compound  symmetry  functional  density-of-states mass of the holes in HSE06 [mₑ]
AlSiP  R3m  HSE06 with spin-orbit coupling where it matters, at 300 K  0.72